Calculated properties

When a (110)-oriented Heusler Cu2InZr surface (9.0 Å thick film) is calculated with vdW-DF-cx, the work function is 4.24 eV.